crystal, symmetry, case, method, remark, result
SnSi3C, Imm2, -, r2SCAN+SOC, -, density of states within about 0.4 eV of the Fermi level 0.078 states/eV per atom
TaSn3S2Se6, "P2/m, no. 10", -, HSE06+D3(BJ), doubtful: it includes the strain energy of another functional's geometry, formation energy -0.5 eV per atom
CaScAu4Al2, "R-3m, no. 166", -, rev-vdW-DF2, -, density of states within about 0.4 eV of the Fermi level 0.409 states/eV per atom
Sc2ZrGa2, "P4/mbm, no. 127", "Zn on the Ga site (Zn(Ga)), 1 of 12 replaced", LDA, -, density of states within about 0.4 eV of the Fermi level 1.145 states/eV per atom
Ta2PdSe6, "C2/m, no. 12", "S on the Se site (S(Se)) (site 2 of 3), 1 of 18 replaced", r2SCAN+D3(BJ), -, lattice constant a 12.53 Å; lattice constant b 3.374 Å; lattice constant c 10.43 Å; mean distance from the doped site to its 3 nearest neighbours 2.428 Å; change in volume per atom -0.766 %
InGeTe3, "P21/m, no. 11", "(010) face, 10.6 Å thick", HSE06, -, computed band gap 0.0 eV
MnCoCdSi, "P4mm, no. 99", "(110) face, 5.8 Å thick", LDA, -, work function 4.7 eV
Ba3ZrTi2O9, "P-3m1, no. 164", "neutral Zr-on-Ba antisite defect (Zr(Ba)) (site 2 of 2), 30 atoms per supercell", HSE06, -, computed gap between filled and empty levels 0.000 eV
LiSnS2, "R-3m, no. 166", "(10-10) face, 6.5 Å thick", r2SCAN+D3(BJ)-ATM, -, computed band gap 0.0 eV
Mo2VReTe8, "Pmm2, no. 25", -, MS-PBEl, -, density of states within about 0.4 eV of the Fermi level 0.372 states/eV per atom; spin polarisation near the Fermi level -11.78 %; largest spin moment on one atom 1.098 μB
CrCo4, I4/m, -, SevenNet-0 (machine-learned potential), -, bulk modulus 140 GPa
W6Mo, "I4/mmm, no. 139", "(001) face, 11.0 Å thick", EAM (force field), -, surface energy 3.0 J/m²
Sn5CdTe5Se, "Cm, no. 8", -, r²SCAN, -, density 6.268 g/cm³; mean distance to the nearest neighbour 2.956 Å; lattice constant a 7.873 Å; lattice constant b 13.19 Å; lattice constant c 7.729 Å; β of the conventional cell 110.1 °
FeCo3Ni2, "P3m1, no. 156", "(11-20) face, 7.4 Å thick", HSE06, doubtful: it includes the strain energy of another functional's geometry, surface energy 1.8 J/m²
Ga6PNAs3Sb, Pm, -, HSE06, doubtful: it includes the strain energy of another functional's geometry, energy of mixing from Ga6P2As3Sb and Ga6N2As3Sb in the Pmm2 structure 15.04 meV/atom
SrMgH4, Cmc21, "(010) surface, 13.3 Å film", PBEsol, -, ionization potential 4.8 eV
Ga2Se3S2, Cm, -, HLE17, -, hole mass (harmonic mean over directions) 1.477 m_e
LiBaGaP2, "C2/m, no. 12", -, r²SCAN, -, computed smallest direct gap 0.992 eV
K5H3F2, "C2/m, no. 12", "(010) face, 7.7 Å thick", HSE06, -, ionization potential 4.1 eV
Ca3Au2Zn2Sb4, "P-3m1, no. 164", "neutral Ca vacancy (V(Ca)) (12-fold site), 44 atoms per supercell", r²SCAN, -, density of states within about 0.4 eV of the Fermi level 0.146 states/eV per atom
Mg3Hf2ZrN6, C2/m, -, PET-OMat-S (machine-learned potential), -, shear modulus (Hill average) 125.1 GPa; Young's modulus (Hill average) 303.5 GPa; energy of mixing from MgHfN2 and MgZrN2 in the R-3m structure 0.615 meV/atom; Poisson's ratio (Hill average) 0.213; longitudinal speed of sound in a polycrystal 6.848 km/s; transverse speed of sound in a polycrystal 4.133 km/s
Ca2MgRh3, -, "(10-10) thin film, around 10 Å in thickness, indices relative to the ordered structure's axes, outermost Ca exchanged for La", vdW-DF3-opt1, -, density of states within about 0.2 eV of the Fermi level 0.749 states/eV per atom
FeZn2Al6, "P31m, no. 157", -, r²SCAN, -, density of states within about 0.4 eV of the Fermi level 0.379 states/eV per atom
CaAg4Zn2, "I4/mmm, no. 139", "(100) face, 10.4 Å thick", r²SCAN, -, mean distance to the nearest neighbour 2.751 Å; distance between the film's outermost nuclei 9.604 Å; shortest distance between two atoms 2.617 Å